Calculated properties

crystal, case, method, remark, "binding energy of the W 4f7/2 photoemission line (zero at the Fermi level, calibrated using one measured line) [eV]", W 4f7/2 BE shift from the substrate signal [eV]
pristine tungsten (110) substrate, "surface W atom (bonded to 10 W, and to Cl of the adsorbate; level with the adsorbate-free surface's top heavy atom; one of 3 alike) beside the adsorbed product of the step SiCl4 → SiCl3* + Cl*, coverage 0.88 per nm²", RPBE ΔSCF on r2SCAN+rVV10 geometries, "its lab check passed, but had no case like this; the product may have lower forms", 31.26, -0.14